First-principles data

[HSE12s] LaYIrZn (F-43m), gadolinium-for-lanthanum substitution, 1 of 8 replaced: electronic density of states near the Fermi level (within about 0.4 eV) = 0.456 states/eV per atom, degree of spin polarisation around EF = -0.15 %, total magnetization of the cell = 7.171 Bohr magnetons, largest atomic spin magnetic moment = 7.147 Bohr magnetons
[SevenNet-l3i5 (machine-learned potential)] VRh5 (Cmmm): ΔEf = -0.22 eV/atom
[PBEsol] (10-11) Ir₃Zn₂ surface (R-3m), 9.4 Å slab: workfunction = 4.99 eV
[HSE06] (100) SrHfIr₂Al surface (I-4m2), 17.0 Å slab: theoretical band gap = 0.00 eV
[HSE06] Au₃Cu₂Zn₃ (P-62m), palladium-for-gold substitution, 1 of 9 replaced: substitution energy E_sub = -0.78 eV
[r2SCAN+rVV10] ZrSe₂ (P6₃mc), two-dimensional (2D) nanosheet, 1-layer slab: cleaving energy = 0.27 J/m2
[PBEsol] (110) Hf₅Ru₄Co surface (P4/mmm), 9.1 Å slab: specific surface energy = 2.37 J/m2
[PET-OMat-S (machine-learned potential)] ZnCd₃Hg₂S₄Se₂ (P1): polycrystalline shear wave velocity = 1.775 km/s, Debye temperature (elastic) = 199.1 K
[HSE06] (010) CsRbTlSb surface (Imm2), 6.2 Å slab: ionization energy = 1.57 eV
[PBEsol] Pb₃O₄ (P4₂/mbc), chromium-for-lead substitution (6-fold site), 1 of 12 replaced: total magnetization of the cell = 2 Bohr magnetons, largest atomic spin magnetic moment = 1.669 Bohr magnetons
[revM11] Zn₇S₆Se (Cm), neutral sulfur vacancy defect (site 5 of 6), calculated in a cell of 28 atoms: theoretical widest gap in the density of states around EF = 7.520 eV, theoretical electronic gap between occupied and empty levels = 7.520 eV
[TM] Ta₃W₂ (I4/mmm), niobium-for-tungsten substitution, 1 of 10 replaced: electronic density of states near the Fermi level (within about 0.4 eV) = 0.971 states/eV per atom
[r2SCAN] (100) Au₂Ag₂SnBi surface (I4mm), 6.2 Å slab: mean nearest-neighbor separation = 2.824 Å, film thickness (nucleus to nucleus) = 4.127 Å, shortest interatomic distance = 2.736 Å
[SOGGA] Hf2ZrSeTe5 (P3m1), Bi substituting for Hf (next to 6 Te), 1 in 8 (remark: doubtful: it includes the strain energy of another functional's geometry): substitution energy E_sub = 2.84 eV
[PBEsol] LiNbO3-type ZnGeO₃, iron-for-germanium substitution, 1 of 8 replaced: total magnetization of the cell = 4 Bohr magnetons, largest atomic spin magnetic moment = 3.095 Bohr magnetons
[r2SCAN+SOC] (100) AuCu₅ surface (Cmmm), 3.7 Å slab: theoretical band gap = 0.00 eV
[MACE-MPA-0 (machine-learned potential)] RbKCu₂H₄ (F-43m) (remark: doubtful: the cell's symmetry or starting geometry may have kept it from a lower structure): B0 = 39 GPa
[r2SCAN] (110) Ti₄TaRu₅ surface (P4/mmm), 4.3 Å slab: mean nearest-neighbor separation = 2.512 Å, film thickness (nucleus to nucleus) = 2.168 Å, shortest interatomic distance = 2.488 Å
[HSE06] MgPbSnS3 (P3m1), (11-20) surface, 5.9 Å film: theoretical min. direct gap = 0.854 eV
[HSE06] SrY₂Al₉ (R-3m): electronic density of states near the Fermi level (within about 0.4 eV) = 0.365 states/eV per atom
[SevenNet-l3i5 (machine-learned potential)] CdSn5TeS5 (Cm): B0 = 30 GPa
[r2SCAN+rVV10+SOC] Ga₄N₃As (Pm), neutral arsenic vacancy defect (site 1 of 2), relative to the pure elements, supercell of 32 atoms (remark: doubtful: it includes the strain energy of another functional's geometry): E_form = 0.23 eV
[r2SCAN] Pt₇Pd (Fm-3m), gold-for-platinum substitution (next to 12 Pt), 1 of 28 replaced: substitution energy E_sub = 0.40 eV
[PBEsol] (100) LaAuO₃ surface (P2₁/m), 3.8 Å slab: ionization energy = 4.13 eV